When Cl substituting for F in RbH2OF in Pnma (1 in 8) is calculated with r²SCAN, the ΔE_sub is 1.92 eV.
We ran WC on Re substituting for Al in RuAl2 in I4/mmm (1 in 18) (remark: doubtful: it includes the strain energy of another functional's geometry) and found that its ΔE_sub is 2.07 eV.
We ran DFT-LDA on Pt substituting for Pd (4-fold site) in Pd2Si in P31m (1 in 18) (remark: doubtful: it includes the strain energy of another functional's geometry) and found that its ΔE_sub is -0.05 eV.
We ran GGA-PBEsol on Na incorporated on the Sn sublattice (Na_Sn) in ζ′-Au5Sn (1 of 4 replaced) (remark: doubtful) and found that its ΔE_sub is -0.06 eV.
We ran mBEEF on Cu substituting for Pd in YPt5Pd2 in Pbam (1 in 8) (remark: doubtful: it includes the strain energy of another functional's geometry) and found that its ΔE_sub is -0.03 eV.
We ran r²SCAN on Co incorporated on the Cr sublattice (Co_Cr) in tetragonal CrPt2Pd in P4/mmm (1 of 8 replaced) and found that its ΔE_sub is 0.83 eV.
We ran r²SCAN on Mn substituting for Co (site 1 of 2) in Fe13Co2Ni in P4/mmm (1 in 4) and found that its ΔE_sub is 0.83 eV.
We ran HSE on Ni substituting for Au in CaMg2Au2 in P2/m (1 in 12) and found that its ΔE_sub is 1.19 eV.
We ran PET-OMat-S (machine-learned potential) on Zr incorporated on the Hf sublattice (Zr_Hf) in monoclinic HfRu2FeC in P2/m (1 of 6 replaced) and found that its ΔE_sub is 0.19 eV.
When Si incorporated on the Ga sublattice (Si_Ga) (site 2 of 4) in monoclinic In4Ga4SeTe7 in Pm (1 of 8 replaced) is calculated with HSE06+D3(BJ) (remark: doubtful: it includes the strain energy of another functional's geometry), the ΔE_sub is 1.94 eV.
We ran r²SCAN on P substituting for O in La5Sn3O in P63/mcm (1 in 4) and found that its ΔE_sub is 2.45 eV.
When W incorporated on the Mo sublattice (W_Mo) in monoclinic Ta2Mo in C2/m (1 of 12 replaced) is calculated with GGA-PBEsol, the ΔE_sub is 0.17 eV.
We ran HSE on Ni incorporated on the Co sublattice (Ni_Co) (next to 4 Co, 4 Ru and 4 Ta) in tetragonal Ta2Ru3Co3 in P4mm (1 of 12 replaced) and found that its ΔE_sub is -0.93 eV.
When Au substituting for Mg in Mg2Y3Al in P-3m1 (1 in 12) is calculated with r2SCAN+D3(BJ)-ATM, the ΔE_sub is -1.46 eV.
When Cu substituting for Zn in Sc2ZnO4 in Fd-3m (1 in 4) is calculated with optPBE-vdW, the ΔE_sub is 2.67 eV.
We ran MACE-MPA-0 (machine-learned potential) on Pd incorporated on the Au sublattice (Pd_Au) in tetragonal ZrAu in P4/nmm (1 of 16 replaced) and found that its ΔE_sub is -0.23 eV.